Li₂MgGeTe₄ [I4̄2m] | r2SCAN | density: 4.16 g cm⁻³ | energy above the convex hull of competing phases: 18 meV atom⁻¹ | cohesive energy: 2.95 eV/atom
Y₅Ge₄ [Cmce] | r2SCAN | density: 5.57 g cm⁻³ | energy above the convex hull of competing phases: 10 meV atom⁻¹ | cohesive energy: 5.01 eV/atom | density of states at the Fermi level: 0.43 per eV per atom
La₂FeGaO₆ [P2₁/c] | r2SCAN+U | density: 6.89 g cm⁻³ | energy above the convex hull of competing phases: 4 meV atom⁻¹
Ba₃ZnO₄ [R3̄c] | r2SCAN+rVV10 | density: 6.12 g cm⁻³ | energy above the convex hull of competing phases: 29 meV atom⁻¹ | cohesive energy: 5.04 eV/atom